Computed values

With HSE06 hybrid DFT, we obtain for a Si atom (bonded to 1 Br at 2.22 Å and 3 Si at 2.32 to 2.40 Å; bonded to the added Br; 0.9 Å into the Si from the interface) at a Si dangling bond (backed by three Si, a model of the Pb1 centre) with added Br (charge 0; at the interface) in a stack of SiO2 on (001) silicon (remark: one small model of the interface) a Si IAO charge (ground state) of 0.12 e.
Calculations on Ca substituting for Al in α-aluminum oxide (charge +2, spin 3/2, about C3 symmetry, nucleus: O with 4 Al at 1.88 to 2.13 Å and 1 O at 2.14 Å, with the most spin, mean of 3 alike) with HSE06 hybrid DFT (remark: the ground state is unsure) yield a smallest-magnitude principal value of the ¹⁷O hyperfine tensor of 6.69 MHz, an oxygen-17 hyperfine interaction tensor eigenvalue with the middle absolute value of 6.75 MHz, a ¹⁷O principal hyperfine coupling constant (largest in magnitude) of -70.7 MHz and a core-polarisation term of the isotropic ¹⁷O HFCC of 21.7 MHz.
Calculations on the F–C complex (F_C–C_Si) in 4H-silicon carbide (4H polytype, charge +2, spin 1/2, on the hexagonal site of Si and the quasi-cubic site of C, about Cs symmetry, nucleus: C with 3 C at 1.56 to 1.57 Å, part of the defect and with the most spin) with DD-PBE0 on HSE06 geometries yield a ¹³C isotropic hyperfine parameter a_iso of 85.8 MHz, a dipolar ¹³C hyperfine coupling constant T (A∥ = a_iso + 2T) of 54.6 MHz and a site spin magnetisation (Voronoi-cell integration) of 0.516 electrons.
With HSE06//r2SCAN+rVV10, we obtain for the removal of one surface atom as H2O(g) on reconstructed hydroxylated hexagonal La2O3(0001) with OH groups after adsorption of 5.0 HF/nm² (1.20 nm² surface cell) (remark: not checked against measurements; a rebuilt layer, which a real surface needn't reach; an upper bound) an E_rem, lowest value among the sites found, any ligands sourced from the surface of 1.39 eV.
Calculations on the reactant complex of the gas-phase ligand exchange BHCl2 + BH3 → BH2Cl + BH2Cl (singlet state) with ωB97X-D3(BJ) yield an entropy relative to the separated reactants at 298 K and 1 bar of -156.3 J/(mol K), a d(B–B) of the additional bond between the reactants of 1.76 Å, a Mayer bond order for the extra B-B bond linking the two reactants of 0.38, an internuclear distance R(H–B) of the additional bond between the two reactant fragments of 1.30 Å, a bond order (Mayer) of the additional H···B bonding interaction between the reactants of 0.49 and a Hirshfeld partial charge summed over the first reactant's atoms of 0.01 e.
With r2SCAN on r2SCAN+rVV10 geometries, we obtain for a surface Cu atom (bonded to 9 Cu, and to 2 Co of the adsorbate; level with the adsorbate-free surface's top heavy atom) beside intact adsorbed Co2(CO)8 on clean Cu(111) (coverage = 1.14/nm2) (remark: at best metastable, as a reacted form is lower) an atoms-in-molecules (AIM) charge on Cu in the ground state of -0.06 e and a Cu Bader charge (core-hole state, incl. hole charge) of 0.46 e.
With r2SCAN meta-GGA, we obtain for AlAs [F-43m] (in compression along [111], other stresses relaxed) (remark: on a k-mesh that may miss the band edges) a computed E_gap (compressive strain = 0%) of 1.81 eV, a computed E_gap (compressive strain = 0.8%) of 1.74 eV, a computed E_gap (compressive strain = 2%) of 1.63 eV, a computed E_gap (compressive strain = 4%) of 1.42 eV, a computed E_gap (compressive strain = 6%) of 1.17 eV and a computed E_gap (compressive strain = 8%) of 0.90 eV.
With HSE06 hybrid DFT, we obtain for the W–C complex (W_Mo–C_S) in 2H-molybdenum disulphide (2H polytype, at the measured lattice, charge -1, Cs symmetry, local vibrational mode: the 3rd highest of 3) a harmonic vibrational frequency of 588 cm⁻¹.
Calculations on a single O atom bound to the Ir(211) slab already carrying 1.6 C2H5C5H4 fragments per nm² (surface cell area 1.82 nm²) with RPBE//rev-vdW-DF2 (remark: the same calculation in rev-vdW-DF2 missed its lab check on clean surfaces; the clean surface's cell may differ in width) yield a change in adsorption energy relative to the clean surface (positive = weaker binding) of -0.16 eV.
With optB88-vdW//rev-vdW-DF2, we obtain for the reaction NiCp(NO)* → Ni(NO)* + (Cp)* on Si-terminated NiSi2(111) precovered with 15.6 Si per nm² (surface cell area 1.15 nm²) (remark: the same calculation in rev-vdW-DF2 missed its lab check on clean surfaces' barriers; the surface itself rearranges; the clean surface was searched harder than the layer; only an estimate, as no saddle converged) a change in apparent activation energy relative to the clean surface, both measured from the gas phase of 0.91 eV.
With DFT (PBEsol), we obtain for Mg on Au's site next to a vacancy of Au in Au [Fm-3m] (in the lowest form on its migration path) (remark: a rival form or path lies close; this method missed its lab check) a triply degenerate eigenvalue of the elastic dipole tensor (> 0 for dilatation of the crystal) of -8.1 eV.
Calculations on V_O–N complex near the a-Al2O3/a-InGaZnO4 interface (6.6 Å from interface 2 on the amorphous InGaZnO4 side) with HISS (remark: one site in one model; a lower structure may be missing; the defect moves or rebonds away from this site; includes a wider rearrangement of the stack; an unsure charge correction; not checked against measurements) yield a reaction energy for defect passivation using N2 molecules as source or sink of atoms, Fermi level at the middle of the amorphous InGaZnO4 band gap (exothermic negative) of -0.53 eV and a DFT reaction energy of NH3 passivation with 3/2 H2 by-product, E_F at mid-gap in amorphous InGaZnO4 (negative values exothermic) of 0.70 eV.
Calculations on the vacancy–In complex (V_Ga–In_Ga) in alpha-gallium(III) nitride (charge 0, spin 3/2, about Cs symmetry, nucleus: Ga with 4 N at 1.92 to 1.94 Å, 1.94 Å from the atom with the most spin, mean of 2 alike) with DD-PBE0 on HSE06 geometries yield a ⁶⁹Ga quadrupole coupling constant of 12.1 MHz and a site spin magnetisation (Voronoi-cell integration) of -0.004 electrons.
Calculations on the reaction Al(CH3CH(CH2)CH3)3Cl* + Cu* → Al(CH3CH(CH2)CH3)2Cl* + Cu(CH3CH(CH2)CH3)* on Al/Cu-terminated θ-CuAl2(101) with rev-vdW-DF2 (remark: this method puts whole depositions too far uphill; a bond is so stretched that an adsorbate may be little more than its pieces) yield a reaction energy with each species adsorbed separately of -0.59 eV.
Calculations on the S–N complex (S_O–N_O) in wurtzite zinc(II) oxide [P6_3mc, no. 186] (charge +2, spin 1/2, about C1 symmetry, nucleus: O with 4 Zn at 1.96 to 1.99 Å, 3.05 Å from the atom with the most spin) with PBEsol on HSE06 geometries yield a Fermi contact hyperfine coupling a_iso of ¹⁷O of -6.26 MHz, a ¹⁷O anisotropic hfi parameter (A∥ − a)/2 of -5.31 MHz, an e²qQ/h for ¹⁷O of -0.48 MHz and a site spin magnetisation (Voronoi-cell integration) of 0.033 electrons.
With r2SCAN on r2SCAN+rVV10 geometries, we obtain for free-standing GeO2(001) (α-PbO2-type parent phase, Pbcn, No. 60, thickness of 6 cation layers) (planes indexed in a 4.3 × 5.3 × 4.8 Å lattice, (2×1) surface mesh, loading of 2 HF/46 Å² on each face) (remark: not checked against measurements) a surface energy σ (mean of both faces, relative to the crystal and free HF at 0 K) of 0.29 J m-2, a formation energy from bulk rutile (P42/mnm) and free HF molecules at 0 K of 179.2 meV per cation, a parent-crystal energy referenced to the bulk P42/mnm rutile phase of 108.8 meV per cation and an E_ads per HF on the clean slab (negative if exothermic) of -1.612 eV.
Calculations on gaseous AlC4H13N2, the monomer of Al2(C2H7N2)2(Me)4 (C2H7N2 has SMILES CN(C)[NH-]) (from the crystal with space group P-1, 1 formula unit per primitive cell, hypothetical packing copied from the Ga analogue) with rev-vdW-DF2 yield a lowest normal-mode frequency (harmonic) of 37 cm⁻¹.
Calculations on V_Ni-mediated Cr_Ni diffusion in nickel (Ni) [Fm-3m, no. 225] (path: the lowest for long-range travel) with DFT (PBEsol) (remark: a rival form or path lies close; the same calculation in RPBE missed its lab check) yield a minimum eigenvalue of ΔP_ij = P_ij(saddle) − ⟨P_ij(ground state)⟩, averaged over orientations, P being the elastic dipole tensor (positive for expansion) of -0.8 eV, a middle principal value of the elastic dipole difference between the transition state and the orientational average of the ground state, positive for expansion of -0.4 eV and a highest principal value of the activation elastic dipole tensor (saddle point minus orientation-averaged ground state, positive for expansion) of 8.3 eV.
Calculations on an O atom (bonded to 1 Ga and 3 Zn; 3.23 Å from the defect) at interstitial H (charge +1; as a hydroxyl; nearest metals Ga at 2.4 Å, Ga at 2.6 Å, Ga at 2.8 Å, In at 3.1 Å and Zn at 3.1 Å) in amorphous InGaZnO_x (In/Ga/Zn molar ratio 2/1/1) with HSE06 on r2SCAN geometries (remark: such values missed their lab check; a learned potential made the glass) yield a ¹⁷O quadrupole coupling C_Q (eQV_zz/h) of 2.62 MHz.
With DFT (PBEsol), we obtain for t-HfO2 (space group P42/nmc) with 3.12% Sr on cation sites, 1.56% compensating V_O and 3.12% uncompensated V_O, each per O site (relaxed lattice parameters and positions (zero stress), one Hf31SrO61 SQS, no configurational averaging) (remark: not checked against measurements; the tetragonal cell is distorted, and is tetragonal only on average) a shortest lattice parameter of the pseudocubic cell of 5.071 Å, an intermediate pseudocubic lattice parameter of 5.079 Å and a maximum pseudocubic lattice parameter of 5.135 Å.
With HSE06 hybrid DFT, we obtain for the C–C complex (C_O–C_O) in ordered Hf0.5Zr0.5O2 [Pc, no. 7] (polar orthorhombic phase, Hf and Zr in alternate (001) planes, charge -1, spin 1/2, on the O site with 2 Hf and 2 Zr at a mean 2.19 Å and the O site with 2 Hf and 2 Zr at a mean 2.19 Å, about C1 symmetry, nucleus: Hf with 6 O at 2.04 to 2.42 Å and 1 C at 2.56 Å, 2.56 Å from the atom with the most spin) (remark: hardly checked against measurements for such a metal; this charge is never the stable one; the orbital term is left out, and may be large; the isotropic part lacks core polarization) an A_iso(¹⁷⁷Hf) of 48.1 MHz and a ¹⁷⁷Hf dipolar HFC A_dip (A∥ = A_iso + 2A_dip) of 6.04 MHz.
Calculations on an O atom (bonded to 3 In and 1 Zn; 3.61 Å from the defect) at an O vacancy (charge +2; the missing O was bonded to 2 In, 1 Ga and 1 Zn; nearest metals Zn at 2.3 Å, In at 2.5 Å, In at 2.7 Å, Ga at 2.9 Å and In at 3.1 Å) in amorphous In-Ga-Zn oxide (In:Ga:Zn = 3:1:1) with r2SCAN meta-GGA (remark: not checked against measurements; a learned potential made the glass; without the cell's charged background, about 0.2 eV higher per unit of positive charge; with the core hole its sign may differ) yield an O 1s XPS binding energy shift (initial-state approximation) referenced to the mean of all O sites in the defect-free film of -0.07 eV and an initial-state O 1s core-level binding energy shift relative to the same atom in the defect-free structure of -0.03 eV.
With r2SCAN meta-GGA, we obtain for the 11 O atoms (those within 4 Å of the defect) at an O vacancy (charge 0; the missing O was bonded to 2 In and 2 Zn; nearest metals In at 1.2 Å, Zn at 2.0 Å, In at 2.5 Å, Zn at 2.7 Å and Zn at 3.6 Å) in amorphous indium-zinc oxide (1:5 In:Zn) (remark: not checked against measurements; a learned potential made the glass) a mean O 1s binding energy shift in the initial-state approximation, relative to the same atoms without the defect of 0.00 eV.
Calculations on a surface Hf atom (bonded to 3 O and 4 F, and to O of the adsorbate; 2.1 Å below the adsorbate-free surface's top heavy atom) beside intact adsorbed H2O2 on fluorinated m-HfO2(-111) at a coverage of 18.3 F atoms nm⁻² (coverage = 0.76/nm2) with r2SCAN ΔSCF on r2SCAN+rVV10 geometries (remark: its lab check passed, but had no case like this; the surface is metastable, as it has a lower form; its calibration, in a metal, may not carry over; a bond of the surface opens; less sure for a transition metal in a compound) yield a Hf 4f7/2 binding energy (referenced to the vacuum level of the adsorbate-free surface, calibrated to one measured line) of 24.78 eV.